Calculated properties

Calculations on C7H8MnN4O3 (space group P-1, no. 2) with r²SCAN+SOC yield a MAE per unit volume of 0.0026 MJ/m³ and a magnetic anisotropy ΔE of 0.0035 meV per magnetic atom. Calculations on Ni6RhPd (space group P4/mmm, no. 123) with r²SCAN+SOC yield a MAE per unit volume of 0.55 MJ/m³, a magnetic anisotropy ΔE of 0.046 meV per magnetic atom, a magnetocrystalline anisotropy field μ₀H_A of 1.7 T, a hardness parameter κ of 1.05 and a BH_max limit of 124 kJ/m³. Calculations on TiNiSi-type MnCoSi with r²SCAN+SOC yield a MAE per unit volume of 0.0058 MJ/m³ and a magnetic anisotropy ΔE of 0.0007 meV per magnetic atom. Calculations on LiTlTcF6 (space group P-31c, no. 163) with r²SCAN+SOC yield a MAE per unit volume of 0.35 MJ/m³ and a magnetic anisotropy ΔE of 0.32 meV per magnetic atom. Calculations on CaTiIrO6 (space group P-31c, no. 163) with r²SCAN+SOC yield a MAE per unit volume of 9.24 MJ/m³ and a magnetic anisotropy ΔE of 6.6 meV per magnetic atom. With r²SCAN+SOC, we obtain for NiPt3 (space group Imm2) a MAE per unit volume of 1.96 MJ/m³, a magnetic anisotropy ΔE of 0.71 meV per magnetic atom, a magnetocrystalline anisotropy field μ₀H_A of 13 T, a hardness parameter κ of 4.06 and a BH_max limit of 30 kJ/m³. With r²SCAN+SOC, we obtain for Hf2Fe3Si (space group P6_3/mmc, no. 194) a MAE per unit volume of -2.62 MJ/m³ and a magnetic anisotropy ΔE of -0.46 meV per magnetic atom. With r²SCAN+SOC, we obtain for MnNi5As (space group P4/mmm, no. 123) a MAE per unit volume of -0.21 MJ/m³ and a magnetic anisotropy ΔE of -0.11 meV per magnetic atom. Calculations on ZrMnRh4Zn2 (space group P4/mmm) with r²SCAN+SOC yield a MAE per unit volume of 0.70 MJ/m³ and a magnetic anisotropy ΔE of 0.50 meV per magnetic atom. Calculations on RhPt4Cu7 (space group P-3m1, no. 164) with r²SCAN+SOC yield a MAE per unit volume of -0.35 MJ/m³ and a magnetic anisotropy ΔE of -0.34 meV per magnetic atom. Calculations on CaMnBi2 (space group P4/nmm, no. 129) with r²SCAN+SOC yield a MAE per unit volume of 1.51 MJ/m³ and a magnetic anisotropy ΔE of 1.0 meV per magnetic atom. Calculations on VNiB3 (space group Cmcm, no. 63) with r²SCAN+SOC yield a MAE per unit volume of 0.0049 MJ/m³ and a magnetic anisotropy ΔE of 0.0012 meV per magnetic atom. Calculations on ScMnP (space group P-62m, no. 189) with r²SCAN+SOC yield a MAE per unit volume of 0.013 MJ/m³, a magnetic anisotropy ΔE of 0.0039 meV per magnetic atom, a magnetocrystalline anisotropy field μ₀H_A of 0.046 T, a hardness parameter κ of 0.18 and a BH_max limit of 25 kJ/m³. Calculations on melilite-type Sr2MnSi2O7 with r²SCAN+SOC yield a MAE per unit volume of 0.027 MJ/m³ and a magnetic anisotropy ΔE of 0.028 meV per magnetic atom. With r²SCAN+SOC, we obtain for RhPd8Pt2 (space group C2/m, no. 12) a MAE per unit volume of 2.17 MJ/m³, a magnetic anisotropy ΔE of 2.2 meV per magnetic atom, a magnetocrystalline anisotropy field μ₀H_A of 14 T, a hardness parameter κ of 4.09 and a BH_max limit of 32 kJ/m³. Calculations on Zr3Fe8Co (space group R3m) with r²SCAN+SOC yield a MAE per unit volume of -0.56 MJ/m³ and a magnetic anisotropy ΔE of -0.066 meV per magnetic atom. With r²SCAN+SOC, we obtain for NiPt6Cu5 (space group P2/m, no. 10) a MAE per unit volume of 1.46 MJ/m³ and a magnetic anisotropy ΔE of 1.5 meV per magnetic atom. Calculations on HfCo2Ga5 (space group I4/mmm) with r²SCAN+SOC yield a MAE per unit volume of -0.18 MJ/m³ and a magnetic anisotropy ΔE of -0.064 meV per magnetic atom. Calculations on PbMnO(BO3) (space group Pnma, no. 62) with r²SCAN+SOC yield a MAE per unit volume of 0.33 MJ/m³, a magnetic anisotropy ΔE of 0.18 meV per magnetic atom, a magnetocrystalline anisotropy field μ₀H_A of 1.6 T, a hardness parameter κ of 1.21 and a BH_max limit of 57 kJ/m³. With r²SCAN+SOC, we obtain for Sc4CoCu (space group P4/mmm, no. 123) a MAE per unit volume of -0.058 MJ/m³ and a magnetic anisotropy ΔE of -0.043 meV per magnetic atom. With r²SCAN+SOC, we obtain for VCr (space group Imma, no. 74) a MAE per unit volume of 0.098 MJ/m³ and a magnetic anisotropy ΔE of 0.0077 meV per magnetic atom. With r²SCAN+SOC, we obtain for LaV2Ge2 (space group I4/mmm) a MAE per unit volume of 0.15 MJ/m³ and a magnetic anisotropy ΔE of 0.045 meV per magnetic atom. Calculations on Fe2NiPt6 (space group Fmmm) with r²SCAN+SOC yield a MAE per unit volume of 2.19 MJ/m³, a magnetic anisotropy ΔE of 0.58 meV per magnetic atom, a magnetocrystalline anisotropy field μ₀H_A of 6.1 T, a hardness parameter κ of 1.84 and a BH_max limit of 161 kJ/m³. Calculations on Sc2Ni3Pt3 (space group Pmmm, no. 47) with r²SCAN+SOC yield a MAE per unit volume of 0.60 MJ/m³ and a magnetic anisotropy ΔE of 0.14 meV per magnetic atom.